DFT results

Within r²SCAN+rVV10, zircon-structured YPO4(100) with a Cu(111) overlayer (remark: this method failed a lab check: a work of adhesion's change between two substrates) is found to have a work of separation (WoS) of 0.740 J/m2, a work of adhesion Wad (at most 2γ_metal) of 0.744 J/m2 and a contact angle θ of 127 °.
fcc Cu(100) grown on cubic CsHgF3(100) was studied in r²SCAN+rVV10 (remark: this method failed a lab check: work of separation), where its work of interfacial separation equals 1.91 J/m2.
Within r²SCAN+rVV10, Fd-3m LaNi2(100) on Fm-3m TaN(100) is found to have a work of interfacial separation of 2.13 J/m2, a minimum distance across the interface d_min of 1.91 Å and an interfacial contact potential of 0.171 eV.
Within r²SCAN+rVV10, tetragonal Si3Ge(110) [diamond structure (100)] grown on monoclinic AlNbO4(001) is found to have a work of interfacial separation of 0.631 J/m2, a minimum distance across the interface d_min of 1.74 Å and an interfacial dipole of 1.13 eV.
Within r²SCAN+rVV10, I-42d CuAlSe2(110) on F-43m YPtSb(110), fit 2 is found to have a work of interfacial separation of 0.895 J/m2, a minimum distance across the interface d_min of 2.47 Å and an interfacial dipole of 1.16 eV.
hexagonal MoSe2(0001) grown on tetragonal LaOBr(001) was studied in r²SCAN+rVV10, where its work of interfacial separation equals 0.245 J/m2, its minimum distance across the interface d_min equals 3.69 Å and its interfacial dipole equals 0.00784 eV.
pyrite CuS2(100) grown on pyrite-type PdAs2(100) was studied in r²SCAN+rVV10, where its work of interfacial separation equals 1.48 J/m2, its minimum distance across the interface d_min equals 2.42 Å and its interfacial contact potential equals 0.290 eV.
Within r²SCAN+rVV10, cubic ScPt3(100) grown on tetragonal AgIn5Se8(001) (remark: this method failed a lab check: work of separation) is found to have a work of interfacial separation of 1.72 J/m2.